HSE gives a F<sub>O</sub>-N<sub>O</sub> pair in ferroelectric orthorhombic hafnium dioxide (charge -1, spin 1/2, on the O site with 3 Hf at a mean 2.10 Å and the O site with 4 Hf at a mean 2.18 Å, about C1 symmetry, nucleus: Hf with 7 O at 2.06 to 2.20 Å, 3.3 Å from the atom with the most spin) (remark: this charge is never the stable one; the electron may be partly the host's own) a net spin on the atom (in its Voronoi cell) of 0.071 electrons, a net p spin on the atom (in its PAW sphere) of 0.001 electrons and a net d spin on the atom (in its PAW sphere) of 0.059 electrons.